r2SCAN+D4 predicts that a neutral Hg vacancy defect (Vac_Hg) (site 3 of 7) in Hg7SeTe6 in Cm (42-atom cell, from the pure elements) (remark: doubtful: it includes the strain energy of another functional's geometry) has a formation enthalpy of 1.67 eV. HSE06 gives the (11-20) CuCoO3 surface in R-3 (9.7 Å film) (remark: doubtful: it includes the strain energy of another functional's geometry) a surface formation energy of -0.44 J m-2. r2SCAN gives Ti4SiBi2 in I4/mcm a ΔH_f of -0.51 eV/atom. BEEF-vdW gives AgNiZr4 in P4/mcc (remark: doubtful: it includes the strain energy of another functional's geometry) a ΔH_f of -0.13 eV/atom. optB86b-vdW gives RaBiO2I in C2/c a calculated largest spacing between adjacent energy levels near the Fermi level of 2.877 eV and a calculated energy of the lowest unoccupied state relative to the highest occupied state of 2.877 eV. r2SCAN gives a neutral Ba vacancy defect (Vac_Ba) in Cu2BaO4 in I41/a (28-atom cell) a mean outward NN displacement Δr around the defect of 0.021 Å and a largest displacement of a host atom of 0.209 Å. r2SCAN predicts that WMoHf4Si4 in P4/m has a speed of sound (shear waves, polycrystal) of 3.311 km s⁻¹ and a θ_D^el of 428.5 K. SevenNet-l3i5 (machine-learned potential) gives RbAgO2 in Pmmm a K_0 of 39 GPa.